We ran DFT (r2SCAN) on copper iron tin sulphide (No. 42) (uniaxial strain ∥ [100]: +1.5%) and found that its calculated Eg is 0.52 eV. As measured, unstrained Cu2FeSnS4 (I-42m) has a band gap of 1.52 eV (powder, flower-like particles, microwave synthesis).
We ran optB88-vdW on rutile tungsten(IV) oxide (No. 136) and found that its calculated Eg is 0.00 eV.
When LiBiHf2O6 (C2/m) is calculated with PW91, the calculated Eg is 3.22 eV.
We ran hybrid DFT (HSE06) on Al4P3As (No. 38) and found that its calculated Eg is 2.09 eV.
When wurtzite SiGe (No. 186) is calculated with PW91, the calculated Eg is 0.37 eV. As measured, Si0.5Ge0.5 (alloy, amorphous) has an optical gap of 1.43 eV (film, hydrogenated a-Si,Ge:H, about 50 at.% Ge, magnetron sputtered, Tauc plot).
When the Ag-In compound Ag3In4 (No. 139) (uniaxial strain ∥ [001]: +1.5%) is calculated with DFT (PBEsol), the calculated Eg is 0.00 eV.
When CdI2-type hafnium(IV) sulfide (ε_biax = -3% in the (0001) plane, all other strains zero) is calculated with GW (G0W0 from PBE), the calculated Eg is 1.42 eV. When unstrained HfS2 (P-3m1) is measured, the band gap is 1.96 eV (indirect).
We ran hybrid DFT (HSE06) on a sheet of MoO3 (+1.6% biaxial strain in its plane) and found that its calculated Eg is 3.41 eV.